Computed values

V$_3$BaO$_8$ [P2$_1$/m] was studied in HSE06, where its calculated minimum direct energy gap equals 3.21 eV, its ρ$_{calc}$ equals 4.25 g/cm³ and its decomposition energy (negative if stable) equals -5 meV per atom.

ScLiGeS$_4$ [Pnma] was studied in HSE06, where its calculated minimum direct energy gap equals 2.69 eV.

Within HSE06, MgBeH4 [Pnma] is found to have a calculated minimum direct energy gap of 6.22 eV.

Within HSE06, andalusite (Al$_2$SiO$_5$) is found to have a calculated minimum direct energy gap of 6.86 eV, a ρ$_{calc}$ of 3.15 g/cm³ and a decomposition energy (negative if stable) of -3 meV per atom. In the lab, Al2SiO5 (Pnnm) shows a band gap of 9.2 eV (andalusite, 300 K, normal-incidence specular reflectance) and a density of 3.18 g/cm³ (andalusite).

Within r²SCAN+rVV10, Sb$_2$F$_5$ [C2] is found to have a calculated minimum direct energy gap of 1.30 eV.

Ga$_3$CuO$_5$ [Pnma] was studied in r2SCAN, where its calculated minimum direct energy gap equals 1.08 eV.

Within r²SCAN+U+rVV10, Co2B6O9ClF2(NO3) [R3] is found to have a calculated minimum direct energy gap of 3.07 eV.

FeHgCuS$_3$ [C2] was studied in HSE06, where its calculated minimum direct energy gap equals 1.36 eV.

Within HSE06, SbTeO$_3$Cl [R32] is found to have a calculated minimum direct energy gap of 4.14 eV.

CaY2HfSe6 [C2/m] was studied in r2SCAN, where its calculated minimum direct energy gap equals 1.95 eV.

RuLu$_2$O$_6$ [P$\bar{1}$] was studied in HSE06, where its calculated minimum direct energy gap equals 2.14 eV and its ρ$_{calc}$ equals 8.18 g/cm³.

Within HSE06, IrMgBa$_2$O$_6$ [Fm$\bar{3}$m] is found to have a calculated minimum direct energy gap of 1.79 eV, a ρ$_{calc}$ of 7.44 g/cm³ and a decomposition energy (negative if stable) of -54 meV per atom.

MoK$_3$N$_3$ [Cmcm] was studied in HSE06, where its calculated minimum direct energy gap equals 2.20 eV.

Within r2SCAN, Si$_3$O$_4$ [C2] is found to have a calculated minimum direct energy gap of 2.06 eV.

Within r2SCAN, VNbO$_5$ [Pnma] is found to have a calculated minimum direct energy gap of 2.38 eV.

CuYS$_2$ [P3m1] was studied in r²SCANh, where its calculated minimum direct energy gap equals 2.95 eV, its ρ$_{calc}$ equals 4.42 g/cm³ and its decomposition energy (negative if stable) equals 7 meV per atom.

Within r²SCAN+U, NaBaCr2F9 [P21/c] is found to have a calculated minimum direct energy gap of 3.84 eV.

sodium hexafluoroantimonate (NaSbF$_6$) [Ia$\bar{3}$] was studied in HSE06, where its calculated minimum direct energy gap equals 7.56 eV.

ScLaSr$_2$O$_5$ [P2$_1$/c] was studied in r2SCAN, where its calculated minimum direct energy gap equals 4.23 eV.

YGeO$_3$ [P$\bar{1}$] was studied in r2SCAN, where its calculated minimum direct energy gap equals 4.45 eV.

Within r²SCANh, Co$_2$BaO$_3$ [Fdd2] is found to have a calculated minimum direct energy gap of 2.99 eV, a ρ$_{calc}$ of 5.75 g/cm³ and a decomposition energy (negative if stable) of -4 meV per atom.

Within HSE06, SrMgTe2 [I-42d] is found to have a calculated minimum direct energy gap of 2.65 eV, a calculated band-gap energy (incl. SOC) of 2.52 eV, a ρ$_{calc}$ of 4.16 g/cm³ and a decomposition energy (negative if stable) of 153 meV per atom.

Ag3Cl2F [I4/mmm] was studied in HSE06, where its calculated minimum direct energy gap equals 3.75 eV and its calculated band-gap energy (incl. SOC) equals 2.07 eV.

copper antimony diselenide (CuSbSe$_2$) [P3m1] was studied in HSE06, where its calculated minimum direct energy gap equals 0.64 eV.